Calculated properties

formula  symmetry  system  method  remark  result  experiment
P  -  substitutional silicon in a sheet, sublattice concentration 1/32  r2SCAN  -  cell length a 3.283 angstrom; out-of-plane distance between the outermost atoms 1.349 angstrom; ⟨d⟩ from the doped site to its 3 NNs 2.246 angstrom; areal strain based on area per atom 0.918 %  -
PdCo(10-10) surface  P-3m1  thickness t = 9.1 Å  LDA  -  ⟨dNN⟩ 2.436 angstrom; film thickness measured between the outermost atomic centers 7.652 angstrom; shortest nearest-neighbor distance 2.341 angstrom  -
GaAl5N6  Cm  O substituting for N (site 2 of 6), 1 in 18  PBE  -  cell length a 11.56 angstrom; cell length b 3.154 angstrom; unit-cell edge length c 7.462 angstrom; ⟨d⟩ from the doped site to its 4 NNs 1.981 angstrom; lattice volume change on a per-atom basis 1.286 %  -
Nb2Cr2CN  P4mm  -  PBEsol  -  density of states within about 0.2 eV of the Fermi energy 0.428 states/eV per atom; G_VRH 170.1 GPa; VRH Young's modulus 428.8 GPa; elastic constant C11 540.5 GPa; elastic constant C12 228.5 GPa; elastic constant C13 157.7 GPa  -
K(111) surface  Im-3m  thickness t = 12.1 Å  PBEsol  doubtful: it includes the strain energy of another functional's geometry  E_surf 0.15 J/m²  K (bcc, Im-3m): mean surface energy = 0.149 J/m²
CdB4Sn  Pmmm  neutral Sn-on-Cd antisite, 24-atom cell  r2SCAN  -  mean radial displacement of the defect's first coordination shell (positive outward) 0.023 angstrom; largest host-atom relaxation distance 0.034 angstrom  -
Na2O  Fm-3m  (111) surface, 19.2 Å film  PBEsol  -  E_vac − E_VBM 3.10 eV  -
ordered Si0.5Ge1.5N2O  P1  neutral nitrogen vacancy (site 1 of 4), 30 atoms/cell  HSE06@PBE  doubtful  computed ε(lowest unoccupied) − ε(highest occupied) 1.201 eV; net spin magnetic moment per cell 1 Bohr magnetons  -
Ga2PAs  R3m  neutral P vacancy (site 1 of 2), 32-atom cell, from the pure elements  PET-MAD-S 1.6 (machine-learned potential)  -  defect formation enthalpy ΔHf 3.70 eV  -
ordered FeS0.5Te0.5  P2_1/m  atomically thin sheet, 1-layer  PBE+D3(BJ)  doubtful  energy of cleavage 0.52 J/m²  -
Pt2Mo(010) surface  Immm  thickness t = 7.9 Å  PET-MAD-S 1.6 (machine-learned potential)  -  E_surf 2.95 J/m²  -
PbMg2(110) surface  Fm-3m  thickness t = 9.8 Å  r2SCAN  -  E_vac − E_VBM 3.70 eV  -
RbH2CdOI3  Cc  -  LDA  -  computed largest spacing between adjacent energy levels near the Fermi level 2.499 eV; computed ε(lowest unoccupied) − ε(highest occupied) 2.499 eV  -
C54 TiGe2(100) surface  -  thickness t = 7.5 Å  MS2  -  vacuum work function 4.05 eV  -
ordered Al0.5Ga0.5Te0.5Se0.25S0.25  -  atomically thin sheet  SevenNet-l3i5 (machine-learned potential)  -  enthalpy of mixing from the two-dimensional end members Ga4Te2SeS and Al4Te2SeS of the same structure type -14.61 meV/atom  -
ordered GeS0.2Te0.8(010) surface  Cm  thickness t = 6.1 Å  LDA  -  E_vac − E_VBM 4.92 eV  -